Compound	Space group	System	Theory	Surface energy [J/m2]
tetragonal Ba1 Cu1 F1 Se1	P4/nmm	(112)-oriented surface	r²SCAN	0.49